DFT results

hydroxylated wurtzite ZnO(0001), with 5.6 bridging OH per nm², Zn atom (in C2H5OZn; bonded to O, and to 2 O of the surface) of the adsorbed product of the step O-ZnEt* + N2O → O-Zn(OEt)* + N2 (earlier: ZnEt2 binds at O-H and loses Et as C2H6), coverage 0.92 per nm² | PBEsol ΔSCF on r²SCAN+rVV10 geometries (remark: its lab check passed, but had no case like this; the slab has an unscreened polarization field; the slab's own field lowers the top's lines by roughly 0.2 eV against the substrate's; its calibration, in a metal, may not carry over; the product may have lower forms) | Zn 2p3/2 BE (vs. E_vac of the adsorbate-free surface, one-point calibration to experiment): 1024.71 eV
bare Ru(0001) surface, Zn atom (bonded to 2 C, and to 2 Ru of the surface) of intact adsorbed ZnMe2, surface concentration Γ = 0.99 nm⁻² | r²SCAN ΔSCF on r²SCAN+rVV10 geometries (remark: its lab check passed, but had no case like this; its calibration, in a metal, may not carry over; at best metastable, as a reacted form is lower) | Zn 2p3/2 core-level binding energy (CLBE, Fermi-level reference, aligned to one measured peak): 1021.40 eV